formula, symmetry, system, method, remark, result
"GaP grown in a hydrogen ambient (10^−2 bar, 500 °C, anion share 0) with Zn at a doping level of 10^17.2 cm⁻³ and given a post-growth anneal at 500 °C", -, -, HSE (33% exact exchange) defect calculations, -, acceptor energy level 0.0474 eV
lithium–oxygen complex in Ga₃₀In₆N₃₆, -, -, VASP (HSE06 on PBE+U geometries), -, energy of the defect level above the VB edge 0.8007 eV; barrier to non-radiative hole capture 0.0273 eV; temperature position of the DLTS peak 322 K; radiative electron trapping coefficient 0.108 10⁻¹³ cm³/s
ThNiCuGe₂, I4̄m2, -, r2SCAN, -, ρ 9.70 g/cm3; decomposition energy (negative if stable) 6 meV/atom; cohesive energy E_c 5.08 eV per atom; DOS(E_F) 0.34 per eV per atom
Nb₄NiP, P4/mcc, -, r2SCAN, -, net spin moment 0.00 Bohr magnetons per atom
YPt, Pm-3m, (110) surface, r2SCAN+rVV10, -, work function Φ 3.32 eV
"silicon-doped AlGaN alloy (30% Al, doping level 10^19 cm^-3, growth conditions T = 750 °C and Δμ(N) = −1 eV)", -, -, "Our DFT code (r2SCAN, Freysoldt)", the most electrons that any dose of the donor gives, base-10 logarithm of the doping limit per cm³ 19.77
SrHf(BO3)2, R-3, -, r2SCAN+rVV10, -, ρ 5.31 g/cm3; decomposition energy (negative if stable) 2 meV/atom; cohesive energy E_c 7.07 eV per atom
"NV⁻ colour centre with one back-position Si atom in diamond strained by (+1, −2, −0.5)%", -, -, "Our DFT code (PBE, 216 sites)", -, D_ZFS 2217 MHz; transverse zero-field splitting E 45.9 MHz; dipolar part b of the ¹³C hyperfine tensor at C1 24.2 MHz
LaAu, Cmcm, (111) facet, r2SCAN, -, surface energy σ 0.83 J m⁻²
Ca₂ZrS₄, Cmmm, -, r2SCAN, -, net spin moment 0.00 Bohr magnetons per atom
"Pd₃Au overlayer on Re(0001) (−0.5% strain, 180 °C)", -, -, RPBE, -, lowest second-layer exchange energy 1.22 eV; CO adsorption energy E_ads -0.892 eV
Ce₂Hf₄W₉Re₃, P3̄m1, "(0001) facet, same orientation, cut at a different position", PBE, -, surface energy σ 2.04 J m⁻²
"SnSe, doped with 10^20.3 cm⁻³ Na, grown at 700 °C with anion share 1", -, -, VASP (PBEsol), -, base-10 logarithm of the hole concentration per cm³ 20.56; acceptor energy level 0.00147 eV; common logarithm of the compensating charge per cubic centimetre 15.87; chemical potential excess over saturation -0.255 eV
TiSiO₄, I4₁/amd, -, r2SCAN, -, ρ 4.00 g/cm3; decomposition energy (negative if stable) 120 meV/atom; cohesive energy E_c 6.49 eV per atom
alpha-BaZn₂As₂, Pnma, -, HSE06, -, calculated E_g (direct) 0.73 eV
CsI₂Br, Pnma, -, r2SCAN+rVV10, -, V/N 42.5 Å^3/atom
Li₁₀MgCd₂H₁₆, R3̄m, -, r2SCAN, -, enthalpy of formation -0.31 eV per atom
wurtsalt ZnZrN₂, -, -, HSE06+D3, -, V/N 11.9 Å^3/atom
Al2TeO6, P42/mnm, -, r2SCAN, -, ρ 5.32 g/cm3; decomposition energy (negative if stable) -128 meV/atom; cohesive energy E_c 5.32 eV per atom
Ta₂B, Cmcm, (111) facet, r2SCAN, -, work function Φ 4.60 eV
HoRhZn, Pnma, (210) surface, RPBE, -, C adsorption energy (RPBE) 3.25 eV
"Be-ZIF (2-Cl, 4-H, 5-H)", -, -, our DFT code (PBE-D3), -, low-frequency dielectric constant 2.21; ρ 1.10 g/cm3; largest cavity diameter 9.31 angstrom
Hf2NS2, R-3m, (0001) surface, r2SCAN, -, work function Φ 5.61 eV
K₂ZnO₂, Ibam, "neutral Zn monovacancy (VZn), in the zinc-rich limit", r2SCAN, -, formation enthalpy 4.33 eV
Br|Si3|H at −2.5% strain with 22×10¹² electrons per cm², -, -, "VASP (PBE, rigid bands)", -, bandgap Stark shift 28 meV; gate electrode voltage 1.82 V; SiO₂-equivalent thickness of the total gate capacitance 1.43 nm
BePtF₆, R3̄, -, DD-r2SCANH with spin-orbit coupling, -, difference between the lowest direct and fundamental band gaps (E_dir − E_g) in DD-r2SCANH 0.00 eV
LaIr₃, R3̄m, -, r2SCAN, -, net spin moment 0.00 Bohr magnetons per atom
KPdTe, P4/nmm, (101) surface, r2SCAN+rVV10, -, surface energy σ 0.34 J m⁻²
YAlO3, R-3c, (10-14) surface, r2SCAN, -, ionization energy 6.74 eV
KCdPO₄, Cc, -, r2SCAN, -, enthalpy of formation -2.19 eV per atom
Y2CdSe4, P2/c, -, r2SCAN, -, calculated E_g (direct) 2.33 eV
α-LiGaO2, R-3m, (10-14) surface, r2SCAN+rVV10, -, ionization energy 6.07 eV